DFT results

compound & space group & functional & remark & E_f [eV atom⁻¹] \\
\hline
rhombohedral CuFeSb & R3m & DFT (r2SCAN) & - & 0.10 \\
monoclinic HgZn₂SeTe₂ & Cm & DFT-PBEsol & - & -0.35 \\
Zn3Hg5Se4Te4 & Cm & DFT (r2SCAN) & - & -0.36 \\
monoclinic Ga₂Al₂NP₃ & Cm & PET-OMAD-S+D3(BJ) (machine-learned potential) & - & -0.51 \\
rhombohedral HfZr₂Ti₄N₇ & R3m & DFT (LDA) & doubtful: it includes the strain energy of another functional's geometry & -2.36 \\
rhombohedral CaCoNi₂Ga₄ & R3̄m & MACE-MPA-0 (machine-learned potential) & - & -0.39 \\
triclinic CsLiCdO₂ & P1̄ & SCAN+rVV10 & doubtful: it includes the strain energy of another functional's geometry & -1.55 \\
orthorhombic Co₆Ga₅Ge & Cmmm & DFT (r2SCAN) & doubtful & -0.16 \\
SrY2S3 & P-3m1 & SevenNet-l3i5 (machine-learned potential) & - & -2.03 \\
cubic ScZrRuCo & F4̄3m & DFT-PBEsol & - & -0.50 \\
Pt2ZnAu & C2/c & SG4 & - & -0.20 \\
orthorhombic Sc₂Ag₃Ga₂ & Cmmm & DFT-PBEsol & - & -0.37 \\